First-principles data

According to r2SCAN+rVV10, Ba3Ga2N4 in Pnna, No. 52 has a K_0 of 84 GPa.
At the r2SCAN level, Ga7NbO12 in P-1 shows a K_0 of 176 GPa.